First-principles data

We ran r²SCAN+rVV10 and HSE06 on Rb2PuO2Cl4 in C2/m, No. 12 and found that its frequency of the most intense IR-active phonon is 947 1/cm, its intensity of the strongest IR band is 532 km/mol, its total intensity of the IR-active modes is 1270 km/mol and its largest ω_LO among the polar modes is 971 1/cm. When Ca2ZrF8 in I-42m, No. 121 is calculated with r²SCAN, the frequency of the most intense IR-active phonon is 510 1/cm, the intensity of the strongest IR band is 1346 km/mol, the total intensity of the IR-active modes is 3744 km/mol and the largest ω_LO among the polar modes is 627 1/cm. We ran r²SCAN on sulvanite-type Cu3VSe4 and found that its frequency of the most intense IR-active phonon is 350 1/cm, its intensity of the strongest IR band is 168 km/mol, its total intensity of the IR-active modes is 228 km/mol and its largest ω_LO among the polar modes is 353 1/cm. We ran r²SCAN on orthorhombic BaH2 and found that its frequency of the most intense IR-active phonon is 526 1/cm, its intensity of the strongest IR band is 1700 km/mol, its total intensity of the IR-active modes is 6760 km/mol and its largest ω_LO among the polar modes is 1027 1/cm.